First-principles data

At the r2SCAN+rVV10 level, a 4-atom ruthenium nucleus on the clean TiN(100) surface (lowest-energy structure found, unreacted with the surface) (remark: this method missed its lab check) shows a binding energy per atom against isolated adatoms (positive if bound) of 0.93 eV, an energy to detach one atom as an isolated adatom of 1.44 eV, an energy per atom relative to the bulk metal of 2.10 eV, a binding energy per atom against free atoms (positive if bound) of 4.57 eV and an energy to split into adsorbed clusters of 2 and 2 atoms of 1.60 eV.

At the r2SCAN+rVV10 level, the Rh_3 cluster on OH/H-terminated Si(100)-(2×1) (one OH and one H per dimer, all OH on the same side of the dimer row) (putative global minimum, including any reaction with the surface) (remark: this method missed its lab check; may include a change of the surface itself; an atom lies within the surface; it reacts with the surface, and a lower structure may well be missing) shows a binding energy per atom against isolated adatoms (positive if bound) of 0.68 eV, an energy per atom relative to the bulk metal of 0.16 eV and a binding energy per atom against free atoms (positive if bound) of 5.63 eV.

According to HSE06+D3(BJ)//r2SCAN+rVV10, a 2-atom Ta cluster on α-cristobalite SiO2(101) with 4.9 single silanols per nm² (lowest form found, unreacted with the surface) (remark: the same calculation in r2SCAN+rVV10 missed its lab check; may include a change of the surface itself; rests on an intact structure that is metastable against reacting with the surface) has a binding energy per atom against isolated adatoms (positive if bound) of 1.79 eV, an energy to detach one atom as an isolated adatom of 3.59 eV and a binding energy per atom against free atoms (positive if bound) of 2.94 eV.